First-principles data

[PET-OMat-S (machine-learned potential)] lead iron tantalate (space group P4/mmm) (remark: not the ground state): minimum optical phonon frequency ω_min at the Γ point (imaginary modes negative) = -89.63 cm^-1
[GGA-PBEsol] ordered Ge0.5Si0.5O2 (space group Cmmm), +2% biaxial strain in the (001) plane: minimum optical phonon frequency ω_min at the Γ point (imaginary modes negative) = 186.4 cm^-1, one-third of the trace of the high-frequency dielectric tensor = 3.936, mean long-wavelength refractive index = 1.984
[SevenNet-l3i5 (machine-learned potential)] Na1 O6 Sc1 Zr2 (space group Pmm2): minimum optical phonon frequency ω_min at the Γ point (imaginary modes negative) = -84.75 cm^-1
[GGA-PBEsol] CaZrO3 (space group P4mm), on the lattice of PbZrO3: minimum optical phonon frequency ω_min at the Γ point (imaginary modes negative) = 49.10 cm^-1, one-third of the trace of the high-frequency dielectric tensor = 4.354, mean long-wavelength refractive index = 2.087, birefringence n_∥ − n_⊥ relative to the optic axis = -0.034; vs experiment: unstrained CaZrO3 (orthorhombic perovskite, Pnma): refractive index 2.06 (at 589 nm, greatest principal value)
[PBE+D3(BJ)] zirconium diselenide (space group P-3m1), -1% uniaxial strain along [1-100]: minimum optical phonon frequency ω_min at the Γ point (imaginary modes negative) = 99.39 cm^-1
[r2SCAN meta-GGA] hexagonal chromium disilicide, -1.2% uniaxial strain along [0001]: minimum optical phonon frequency ω_min at the Γ point (imaginary modes negative) = 209.1 cm^-1
[r2SCAN meta-GGA] dhcp aluminum (space group P63/mmc), at 1.5 GPa: minimum optical phonon frequency ω_min at the Γ point (imaginary modes negative) = 102.4 cm^-1
[rVV10] Al1 B1 C1 Se1 (space group P3m1): minimum optical phonon frequency ω_min at the Γ point (imaginary modes negative) = 81.40 cm^-1
[rVV10] WMo3Te8 (space group Pmm2): minimum optical phonon frequency ω_min at the Γ point (imaginary modes negative) = 22.37 cm^-1
[PET-OMat-S (machine-learned potential)] Ba2 Cl1 P1 (space group R-3m), +4.5% uniaxial strain along [1-100]: minimum optical phonon frequency ω_min at the Γ point (imaginary modes negative) = 56.82 cm^-1
[WC] VZn3 (space group Pm-3m), -4.5% biaxial strain in the (001) plane: minimum optical phonon frequency ω_min at the Γ point (imaginary modes negative) = 180.6 cm^-1
[GGA-PBEsol] Cu3 Mg1 O4 (space group P3m1): minimum optical phonon frequency ω_min at the Γ point (imaginary modes negative) = 51.23 cm^-1